Crystal & Space group & System & Method & Result \\
\hline
C5H5CoN5O3 & P-1 & (010) surface, ending in N over H & r²SCAN+rVV10 & outward relaxation of surface N atoms relative to the slab center 0.09 Å \\
brownmillerite-type Ca2MnGaO5(010) slab & Ima2 & terminated by a half-occupied layer of O, with O beneath & r2SCAN & outward relaxation of surface O atoms relative to the slab center -0.35 Å \\
Si2NCl5(011) slab & P21/c & Cl-terminated, with Cl, Cl, Cl and Si2Cl beneath & r²SCAN+rVV10 & outward relaxation of surface Cl atoms relative to the slab center -0.08 Å \\
Er2Fe2Si2C & C2/m & (100) surface, ending in half a plane of C over Er & r2SCAN & outward relaxation of surface C atoms relative to the slab center -0.34 Å \\